First-principles data

Crystal, Symmetry, Case, Functional, Remark, Result
GaAlP2, P-4m2, at 3 GPa, DFT-r2SCAN, -, lowest zone-center optical phonon frequency (negative if imaginary) 124.5 1/cm; direction-averaged lattice contribution to the thermal conductivity at 300 K 60.42 W/m-K; in-plane (⊥ c) lattice thermal conductivity at 300 K 64.56 W/m-K; phonon thermal conductivity along the c-axis at 300 K 52.16 W/m-K; average lattice thermal conductivity of the isotopically pure crystal at 300 K 62.12 W/m-K
VPb2Br6, C2/m, -, rMS-RPBEl, doubtful: it includes the strain energy of another functional's geometry, enthalpy of formation -0.84 eV per atom
Na2AuCuTe2, P-6m2, -, DFT-PBEsol, without LO-TO splitting, top zone-centre optical mode 172 1/cm
In5Ga2P5As2, R3m, -, DFT-HSE06, -, lattice parameter along the a axis 4.127 Å; c lattice constant 70.95 Å; density 4.846 g/cm³; mean NN distance 2.487 Å; shortest P–X distance (X in the first shell) 2.366 Å; maximum distance from P to its first-shell neighbors 2.561 Å